monoclinic HfO₂, pair made of C at the O position and La at the Hf position, charge -2, spin 1/2, on the O site with 4 Hf at a mean 2.20 Å, about C1 symmetry, nucleus: Hf with 6 O at 2.05 to 2.34 Å and 1 C at 2.15 Å, 2.15 Å from the atom with the most spin; hybrid DFT (HSE06); ∫(ρ↑ − ρ↓) dV over the atom's Voronoi cell 0.018 electrons; integrated d spin density inside the atomic PAW sphere 0.016 electrons